formula  space group  theory  remark  result
K5Pr4Si4O16F  I-4  HSE  4f levels left out  calculated band-gap energy 6.84 eV
orthorhombic Ir$_5$Fe$_2$V  Fmm2, #42  r²SCAN  -  ρλ product along the least favorable axis 22.4 ×10⁻¹⁶ Ω m²
triclinic C$_8$H$_6$O$_6$Pb  P-1, #2  r²SCAN+rVV10  -  E_above_hull 140 meV/atom; crystal binding energy relative to isolated atoms 5.25 eV atom⁻¹; D$_{calc}$ 3.30 g/cm3; formation energy per atom including spin-orbit coupling -0.666 eV atom⁻¹
tetragonal CuNa$_5$O$_2$S  P4/mmm, #123  r²SCAN  -  bandgap pressure coefficient α$_P$ 63.1 meV/GPa; calculated band gap volume deformation potential -2.59 eV; calculated hydrostatic deformation potential of the lowest direct gap (dE/d ln V) -2.79 eV; modulus of hydrostatic compression 41.1 GPa
trigonal Sr$_2$BaO$_3$  P-3m1, #164  r²SCAN  -  elastic modulus c$_{11}$ 150 GPa; elastic modulus c$_{12}$ 51.8 GPa; elastic modulus c$_{13}$ 55.4 GPa; elastic modulus c$_{33}$ 153 GPa; elastic modulus c$_{44}$ 53.0 GPa; elastic modulus c$_{14}$ 4.9 GPa
rhombohedral ordered Ba$_{0.5}$Sr$_{0.5}$CrO$_4$  R-3, #148  r²SCAN  -  E_above_hull 47 meV/atom; crystal binding energy relative to isolated atoms 5.32 eV atom⁻¹; D$_{calc}$ 4.13 g/cm3
tetragonal InHf$_2$Sb$_3$  P-4m2, #115  r²SCAN  -  average interband contribution to Im(ε) in the 800–2500 nm range 22
orthorhombic AuPdNb  Pnma, #62  r²SCAN  -  Nb 4d orbital occupancy per atom 4.2; normalized first moment of the occupied Nb 4d projected density of states about E$_F$ -2.58 eV; Pd 4d orbital occupancy per atom 9.2; normalized first moment of the occupied Pd 4d projected density of states about E$_F$ -3.44 eV; Au 5d orbital occupancy per atom 9.5; normalized first moment of the occupied Au 5d projected density of states about E$_F$ -5.39 eV
cubic AlCuNiCo  F-43m, #216  r²SCAN  -  bulk modulus B$_0$ 164 GPa
Pd2Ag13  P-1  r²SCAN  -  average Bader volume of Pd 17.4 Å³; average Bader volume of Ag 16.8 Å³
monoclinic Ho$_2$SmK$_3$Te$_6$  C2/m, #12  r²SCAN+rVV10  4f levels left out  E_above_hull 1 meV/atom; D$_{calc}$ 5.39 g/cm3; formation energy per atom including spin-orbit coupling -1.640 eV atom⁻¹
monoclinic PtTa$_2$Se$_6$  C2/m, #12  r²SCAN+rVV10  -  volume-normalized absorption cross section of a small nanosphere in water (400–700 nm) 7.8 μm²/μm³; volume-normalized absorption cross section of a small nanosphere in water (700–1350 nm) 4.9 μm²/μm³
rhombohedral W$_2$V$_3$Ti$_2$  R-3m, #166  r²SCAN  -  Fermi-level density of states g(E$_F$) in the presence of SOC 0.93 per eV per atom; cohesive energy including spin-orbit coupling 5.49 eV atom⁻¹
tetragonal GaAuS$_2$  I-42d, #122  r²SCAN  -  E_above_hull 107 meV/atom; crystal binding energy relative to isolated atoms 3.49 eV atom⁻¹; D$_{calc}$ 6.49 g/cm3; formation energy per atom including spin-orbit coupling -0.434 eV atom⁻¹
orthorhombic CdSiAsP  I2$_1$2$_1$2$_1$, #24  r²SCAN  -  atomic volume 22.6 Å^3/atom
orthorhombic PbRb$_2$Br$_4$  Pbam, #55  r²SCAN+rVV10  -  mean Bader effective charge Q$_B$ of Rb 0.84 e; mean Bader effective charge Q$_B$ of Pb 1.21 e; mean Bader effective charge Q$_B$ of Br -0.72 e
Ti4ZnC2As  P-6m2  r²SCAN  -  calculated band-gap energy 0.00 eV
BaAu3Al2  Cmcm  r²SCAN  -  ΔE$_f$ -0.72 eV atom⁻¹
orthorhombic In$_3$CuSr$_4$  Pmm2, #25  r²SCAN  -  Fermi-level DOS projected onto Sr 4d orbitals (per eV per Sr atom) 0.47; Fermi-level DOS projected onto Cu 3d orbitals (per eV per Cu atom) 0.072; Fermi-level DOS projected onto In 5s orbitals (per eV per In atom) 0.021; Fermi-level DOS projected onto In 5p orbitals (per eV per In atom) 0.66
hexagonal Bi$_2$PtZr$_3$Hf$_3$  P-62m, #189  r²SCAN  -  elastic modulus c$_{11}$ 205 GPa; elastic modulus c$_{12}$ 92.2 GPa; elastic modulus c$_{13}$ 83.0 GPa; elastic modulus c$_{33}$ 175 GPa; elastic modulus c$_{44}$ 78.8 GPa
monoclinic Al$_3$Mg$_9$La  C2/m, #12  r²SCAN  -  spectral width of the indefinite-permittivity range 0.00 eV; average interband contribution to Im(ε) in the 800–2500 nm range 66
orthorhombic Pt$_2$YSi  Cmcm, #63  r²SCAN  -  Fermi-level DOS projected onto Y 4d orbitals (per eV per Y atom) 0.33; Fermi-level DOS projected onto Pt 5d orbitals (per eV per Pt atom) 0.16; Fermi-level DOS projected onto Si 3p orbitals (per eV per Si atom) 0.32
tetragonal Tl$_4$Sr$_9$H  I4/m, #87  r²SCAN  -  average Bader volume of Sr 25.4 Å³; average Bader volume of Tl 65.2 Å³; average Bader volume of H 16.4 Å³
Cs2Ag2ZrS4  P42/mcm  r²SCAN+rVV10  -  atomic volume 28.5 Å^3/atom
monoclinic Rh$_3$In$_2$O$_8$  C2/m, #12  r²SCAN  -  atomic volume 11.9 Å^3/atom
trigonal GdSmO$_2$S  P3m1, #156  r²SCAN  -  energy separation to the next valence band of the same spin 0.00 eV
monoclinic C$_{12}$H$_9$ClN$_2$O$_4$S  Cc, #9  r²SCAN+rVV10  -  electron effective mass along [010] 3.5 m0; electron effective mass along the a axis 4.3 m0
hexagonal FeTi$_5$Sb$_3$  P6$_3$/mcm, #193  r²SCAN  -  bulk modulus B$_0$ 122 GPa
triclinic CdNiTe$_2$O$_6$  P1, #1  r²SCAN+U  -  energy separation to the next valence band of the same spin 0.26 eV
orthorhombic CrLa$_3$S$_6$  Pnnm, #58  r²SCAN  -  ΔE$_f$ -2.14 eV atom⁻¹
Sr5Si6  Cmmm  r²SCAN  -  ΔE$_f$ -0.50 eV atom⁻¹
Cu2CoF6  C2/m  r²SCAN+U shifted to the HSE06 gap  -  direct absorption onset at α = 1 μm⁻¹ 4.25 eV; calculated absorption onset energy minus bandgap 0.04 eV; direct absorption onset at α = 10 μm⁻¹ 4.72 eV; direct-transition absorption coefficient α(589 nm) 0.00 per μm; limiting efficiency of a 0.5-micrometre-thick solar cell based on the direct absorption spectrum 0.0 %